Simulation summary

We ran ωB97X-D3(BJ) on gaseous Fe(CO)4(N2) (name: tetracarbonyl(dinitrogen)iron) and found that its Hirshfeld charge on Fe is -0.06 e, its lowest Hirshfeld charge on any carbonyl ligand is -0.03 e, its max. signed Hirshfeld charge on one CO ligand is 0.03 e and its Hirshfeld charge q(N₂) is 0.11 e.